With DFT-HSE06, we obtain for Zn2CaNa2Se4 (No. 12) a calculated direct band gap of 2.65 eV and a bandgap calculated with spin–orbit coupling (SOC) of 2.58 eV.
Calculations on thortveitite-type scandium pyrogermanate with DFT-HSE06 yield a calculated direct band gap of 6.36 eV and a bandgap calculated with spin–orbit coupling (SOC) of 6.33 eV.
With DFT-HSE06, we obtain for Ca2AlRhO6 (P21/c) a calculated direct band gap of 0.82 eV.
Calculations on Rb2PtTeSe (Imm2) with DFT-HSE06 yield a calculated direct band gap of 2.46 eV, a bandgap calculated with spin–orbit coupling (SOC) of 1.81 eV and a calculated direct gap Eg,dir with spin-orbit coupling included of 2.29 eV.
With DFT-HSE06, we obtain for Cr2YSr3O8 (No. 1) a calculated direct band gap of 2.09 eV.
With DFT-HSE06, we obtain for gold difluoride (AuF2) (No. 64) a calculated direct band gap of 2.49 eV and a bandgap calculated with spin–orbit coupling (SOC) of 2.10 eV.
Calculations on Sr3GeO (No. 74) with DFT-HSE06 yield a calculated direct band gap of 0.59 eV and a bandgap calculated with spin–orbit coupling (SOC) of 0.56 eV.
Calculations on VLiNaBr6 (No. 5) with DFT-HSE06 yield a calculated direct band gap of 1.53 eV.
With DFT-HSE06, we obtain for Cd2Si(P2O7)2 (C2/c) a calculated direct band gap of 6.26 eV and a bandgap calculated with spin–orbit coupling (SOC) of 6.19 eV.
With DFT-HSE06, we obtain for PuYI6 (No. 5) a calculated direct band gap of 2.81 eV.
With DFT-HSE06, we obtain for V2IrSrO8 (No. 164) a calculated direct band gap of 0.99 eV.
Calculations on HfFeAcO5 (No. 15) with r2SCAN+U yield a calculated direct band gap of 3.30 eV and a bandgap calculated with spin–orbit coupling (SOC) of 3.28 eV.
With DFT-HSE06, we obtain for NpVI6 (P-31m) a calculated direct band gap of 1.80 eV.
Calculations on PbPF6Br (No. 1) with DFT-HSE06 yield a calculated direct band gap of 4.78 eV, a bandgap calculated with spin–orbit coupling (SOC) of 3.62 eV and a calculated direct gap Eg,dir with spin-orbit coupling included of 3.95 eV.
Calculations on NpTl2Br6 (No. 162) with r2SCAN+rVV10 yield a calculated direct band gap of 1.18 eV.
With DFT-HSE06, we obtain for C30H37NO6 (No. 1) a calculated direct band gap of 3.92 eV and a bandgap calculated with spin–orbit coupling (SOC) of 3.92 eV.
Calculations on IrSrF5 (No. 15) with DFT-HSE06 yield a calculated direct band gap of 2.93 eV, a bandgap calculated with spin–orbit coupling (SOC) of 2.81 eV and a calculated direct gap Eg,dir with spin-orbit coupling included of 2.81 eV.
With DFT-HSE06, we obtain for Li8As2Se (No. 71) a calculated direct band gap of 1.84 eV and a bandgap calculated with spin–orbit coupling (SOC) of 1.84 eV.
With DFT-HSE06, we obtain for Cr3GaMn2S8 (No. 166) a calculated direct band gap of 1.80 eV.
Calculations on KSc5Se8 (C2/m) with DFT-HSE06 yield a calculated direct band gap of 2.05 eV, a bandgap calculated with spin–orbit coupling (SOC) of 1.75 eV and a calculated direct gap Eg,dir with spin-orbit coupling included of 1.93 eV.
With DFT-HSE06, we obtain for NaSb3O4Cl2 (No. 38) a calculated direct band gap of 3.47 eV, a bandgap calculated with spin–orbit coupling (SOC) of 2.77 eV and a calculated direct gap Eg,dir with spin-orbit coupling included of 3.43 eV.
With r2SCAN+U, we obtain for Pt2NiCdO6 (No. 65) a calculated direct band gap of 1.29 eV, a bandgap calculated with spin–orbit coupling (SOC) of 0.67 eV and a calculated direct gap Eg,dir with spin-orbit coupling included of 1.26 eV.
Calculations on BaAgC2O6 (No. 15) with DFT-HSE06 yield a calculated direct band gap of 1.58 eV.
Calculations on BaTe3S6 (No. 36) with DFT-HSE06 yield a calculated direct band gap of 1.28 eV, a bandgap calculated with spin–orbit coupling (SOC) of 0.95 eV and a calculated direct gap Eg,dir with spin-orbit coupling included of 1.19 eV.